Within DD-r2SCANH, Rb$_2$Er(SeO$_3$)F$_3$ (space group R3m) (remark: 4f levels left out) is found to have a calculated band gap E$_g$ of 8.51 eV.